Computed values

1. R3m-structured InGaZnO<sub>4</sub> with 7.7×10²⁰ Zr atoms per cubic centimeter in place of 6.25% of its In atoms, gallium and zinc occupying different crystal layers, neutral dopant superlattice, r2SCAN cell parameters of the undoped host, SOC excluded: TASK on r2SCAN geometries (remark: not checked against measurements) band velocity at the Fermi surface normalized to the undoped band's (corrected for the dopant array's band folding) 1, retained spectral weight (unfolded band, Fermi surface) 98 %, Zr band character at E<sub>F</sub> 0.4 %, contribution of the replaced host atom to the band at the Fermi surface before doping 1.7 %
2. R3m InGaZnO<sub>4</sub> with 25% of the Ga atoms replaced by Hf (3.1×10²¹ cm⁻³), gallium and zinc occupying different crystal layers, neutral dopant superlattice, r2SCAN cell parameters of the undoped host, SOC excluded: r²SCAN (remark: not checked against measurements) band velocity at the Fermi surface normalized to the undoped band's (corrected for the dopant array's band folding) 1.03, retained spectral weight (unfolded band, Fermi surface) 93 %, Hf band character at E<sub>F</sub> 1.9 %, contribution of the replaced host atom to the band at the Fermi surface before doping 4.3 %
3. β-Ga<sub>2</sub>O<sub>3</sub>:Al (C2/m) with [Al] = 3.2×10²¹ cm⁻³ (8.33% of the Ga sites), neutral dopants periodically arranged on C<sub>s</sub> sites with 6-fold oxygen coordination, undoped lattice constants from r2SCAN, SOC omitted: LAK on r2SCAN geometries (remark: not checked against measurements; another form is close in energy, and other methods may prefer it) zone-folding-corrected conduction-band group velocity relative to the undoped band's, at the Fermi level that one electron per dopant would give 0.98, fraction of spectral weight remaining in the unfolded conduction band at the one-electron-per-dopant filling level 98 %, site-projected CB weight on Al (at the filling level for 1 electron/dopant) 1.1 %, percentage contribution of the replaced atom to the undoped conduction band, at the level it would fill to if each dopant gave one electron 4.0 %
4. β-Ga<sub>2</sub>O<sub>3</sub>:Ge (C2/m, [Ge] = 9.5×10²⁰ cm⁻³, on 2.5% of Ga sites), neutral dopants periodically arranged on C<sub>s</sub> sites with 4-fold oxygen coordination, undoped lattice constants from r2SCAN, SOC omitted: LAK on r2SCAN geometries (remark: not checked against measurements; another form is close in energy, and other methods may prefer it) band velocity at the Fermi surface normalized to the undoped band's (corrected for the dopant array's band folding) 1, retained spectral weight (unfolded band, Fermi surface) 97 %, Ge band character at E<sub>F</sub> 3.1 %, contribution of the replaced host atom to the band at the Fermi surface before doping 1.2 %